Simulation summary

a search for surface states (r2SCAN) predicts that holmium tantalate [#13] (remark: 4f levels left out) has a calculated extent of unoccupied surface states into the band gap of 0.00 eV, a calculated extent of occupied surface states into the band gap of 0.02 eV and a calculated portion of the bandgap spanned by surface states of 0.02 eV.
a search for surface states (r2SCAN+rVV10) predicts that ordered In0.5Al0.5Sb [#115] (remark: may differ on a face or cut of like energy) has a calculated extent of unoccupied surface states into the band gap of 0.26 eV, a calculated extent of occupied surface states into the band gap of 0.00 eV and a calculated portion of the bandgap spanned by surface states of 0.26 eV.
a search for surface states (r2SCAN+rVV10) gives Tl2HgSnTe4 [#121] (remark: may differ on a face or cut of like energy; a narrow gap among heavy atoms, without spin-orbit coupling) a calculated extent of unoccupied surface states into the band gap of 0.00 eV, a calculated extent of occupied surface states into the band gap of 0.00 eV and a calculated portion of the bandgap spanned by surface states of 0.00 eV.
a search for surface states (r2SCAN+rVV10) predicts that rock-salt BaTe [Fm-3m] has a calculated extent of unoccupied surface states into the band gap of 0.00 eV, a calculated extent of occupied surface states into the band gap of 0.05 eV and a calculated portion of the bandgap spanned by surface states of 0.05 eV.
a search for surface states (r2SCAN) gives CdAl4As4Se [R3m] (remark: may differ on a face or cut of like energy) a calculated extent of unoccupied surface states into the band gap of 0.46 eV, a calculated extent of occupied surface states into the band gap of 0.00 eV and a calculated portion of the bandgap spanned by surface states of 0.46 eV.
a search for surface states (r2SCAN) predicts that Ti4Sb2O11 [C2/c] (remark: may differ on a face or cut of like energy) has a calculated extent of unoccupied surface states into the band gap of 0.00 eV, a calculated extent of occupied surface states into the band gap of 0.19 eV and a calculated portion of the bandgap spanned by surface states of 0.19 eV.
a search for surface states (r2SCAN) predicts that CdAl4Sb4S [#160] (remark: may differ on a face or cut of like energy) has a calculated extent of unoccupied surface states into the band gap of 0.00 eV, a calculated extent of occupied surface states into the band gap of 0.00 eV and a calculated portion of the bandgap spanned by surface states of 0.00 eV.
a search for surface states (r2SCAN) predicts that hexagonal InGaO3 [#194] has a calculated extent of unoccupied surface states into the band gap of 0.17 eV, a calculated extent of occupied surface states into the band gap of 0.57 eV and a calculated portion of the bandgap spanned by surface states of 0.74 eV.
a search for surface states (r2SCAN) predicts that ordered CuIn0.5Al0.5Se0.5S1.5 [#1] (remark: may differ on a face or cut of like energy) has a calculated extent of unoccupied surface states into the band gap of 0.00 eV, a calculated extent of occupied surface states into the band gap of 0.00 eV and a calculated portion of the bandgap spanned by surface states of 0.00 eV.
a search for surface states (r2SCAN+rVV10) gives ordered GeTe0.875S0.125 [#160] (remark: may differ on a face or cut of like energy; a narrow gap among heavy atoms, without spin-orbit coupling) a calculated extent of unoccupied surface states into the band gap of 0.00 eV, a calculated extent of occupied surface states into the band gap of 0.00 eV and a calculated portion of the bandgap spanned by surface states of 0.00 eV.
a search for surface states (r2SCAN) predicts that CuHg2AlTe4 [#31] (remark: may differ on a face or cut of like energy; a narrow gap among heavy atoms, without spin-orbit coupling) has a calculated extent of unoccupied surface states into the band gap of 0.00 eV, a calculated extent of occupied surface states into the band gap of 0.00 eV and a calculated portion of the bandgap spanned by surface states of 0.00 eV.
a search for surface states (r2SCAN) gives Cu3GeP7 [P21/m] a calculated extent of unoccupied surface states into the band gap of 0.00 eV, a calculated extent of occupied surface states into the band gap of 0.12 eV and a calculated portion of the bandgap spanned by surface states of 0.12 eV.
a search for surface states (r2SCAN) gives 2H-silicon carbide a calculated extent of unoccupied surface states into the band gap of 0.80 eV, a calculated extent of occupied surface states into the band gap of 0.03 eV and a calculated portion of the bandgap spanned by surface states of 0.82 eV.
a search for surface states (r2SCAN) predicts that erbium hafnate pyrochlore (remark: a learned potential puts a cut that couldn't be used 0.32 J/m² lower; 4f levels left out) has a calculated extent of unoccupied surface states into the band gap of 1.14 eV, a calculated extent of occupied surface states into the band gap of 0.70 eV and a calculated portion of the bandgap spanned by surface states of 1.84 eV.
a search for surface states (r2SCAN) predicts that Ba3ZnO4 [#167] has a calculated extent of unoccupied surface states into the band gap of 0.39 eV, a calculated extent of occupied surface states into the band gap of 0.00 eV and a calculated portion of the bandgap spanned by surface states of 0.39 eV.
a search for surface states (r2SCAN) gives TaVO5 [#62] a calculated extent of unoccupied surface states into the band gap of 0.00 eV, a calculated extent of occupied surface states into the band gap of 0.26 eV and a calculated portion of the bandgap spanned by surface states of 0.26 eV.
a search for surface states (r2SCAN) predicts that Dy2TeS2 [#71] (remark: may differ on a face or cut of like energy; 4f levels left out) has a calculated extent of unoccupied surface states into the band gap of 0.00 eV, a calculated extent of occupied surface states into the band gap of 0.00 eV and a calculated portion of the bandgap spanned by surface states of 0.00 eV.
a search for surface states (r2SCAN) predicts that ThPtSn [#216] (remark: may differ on a face or cut of like energy) has a calculated extent of unoccupied surface states into the band gap of 0.17 eV, a calculated extent of occupied surface states into the band gap of 0.55 eV and a calculated portion of the bandgap spanned by surface states of 0.72 eV.
a search for surface states (r2SCAN) gives In2GeTe [#122] (remark: may differ on a face or cut of like energy; a narrow gap among heavy atoms, without spin-orbit coupling) a calculated extent of unoccupied surface states into the band gap of 0.00 eV, a calculated extent of occupied surface states into the band gap of 0.00 eV and a calculated portion of the bandgap spanned by surface states of 0.00 eV.
a search for surface states (r2SCAN) gives BaGe2O5 [Cmce] a calculated extent of unoccupied surface states into the band gap of 0.00 eV, a calculated extent of occupied surface states into the band gap of 0.01 eV and a calculated portion of the bandgap spanned by surface states of 0.01 eV.
a search for surface states (r2SCAN) gives Mg5ZnO6 [#12] (remark: may differ on a face or cut of like energy) a calculated extent of unoccupied surface states into the band gap of 0.76 eV, a calculated extent of occupied surface states into the band gap of 0.12 eV and a calculated portion of the bandgap spanned by surface states of 0.89 eV.
a search for surface states (r2SCAN) gives ordered ZnGe0.5Si0.5P2 [#82] (remark: may differ on a face or cut of like energy) a calculated extent of unoccupied surface states into the band gap of 0.55 eV, a calculated extent of occupied surface states into the band gap of 0.00 eV and a calculated portion of the bandgap spanned by surface states of 0.55 eV.
a search for surface states (r2SCAN) gives DyCuOSe [#129] (remark: may differ on a face or cut of like energy; 4f levels left out) a calculated extent of unoccupied surface states into the band gap of 0.00 eV, a calculated extent of occupied surface states into the band gap of 0.43 eV and a calculated portion of the bandgap spanned by surface states of 0.43 eV.
a search for surface states (r2SCAN) predicts that HfZr2N4 [#63] has a calculated extent of unoccupied surface states into the band gap of 0.00 eV, a calculated extent of occupied surface states into the band gap of 0.00 eV and a calculated portion of the bandgap spanned by surface states of 0.00 eV.